Ca2Al2Se5 (space group P-3m1), neutral Se interstitial, 36-atom cell by r2SCAN+D3(BJ) => maximum change in position of a host atom 1.289 Å
orthorhombic GeSi7C7Sn (space group Pmm2), neutral interstitial C, 32-atom cell by r2SCAN => maximum change in position of a host atom 0.744 Å
Cd4SSe2Te (space group R3m), neutral F interstitial, 48-atom cell by r2SCAN => maximum change in position of a host atom 0.737 Å
trigonal AsP (space group P3m1), neutral O interstitial, 36-atom cell by rVV10 => maximum change in position of a host atom 0.241 Å